First-principles data

crystal & space group & system & theory & result \\
\hline
Zn₂ScHf & Fm3̄m, no. 225 & on the lattice of HfTiZn2 & r2SCAN & lowest optical phonon frequency at Γ (imaginary shown as negative) 164.0 cm-1; λe-ph 0.290; electron mean free path (EMFP) at 300 K 4.475 nm \\
Al₂ZnNiEu & I4mm, no. 107 & - & r2SCAN & electronic DOS in a window of about ±0.2 eV centered on the Fermi energy 1.077 states/eV per atom; spin polarization near the Fermi level 44.41 %; Voigt–Reuss–Hill shear modulus 36.64 GPa; Hill-averaged Young's modulus 95.05 GPa; second-order elastic constant C11 115.1 GPa; second-order elastic constant C12 53.21 GPa \\
Ac2NOBr & I-4m2 & - & r2SCAN & volume 25.3 Å3/atom \\
Ca2SSe & R-3m & +0.75% biaxial strain in the (0001) plane & HSE06 & theoretical direct gap Eg,dir 4.045 eV \\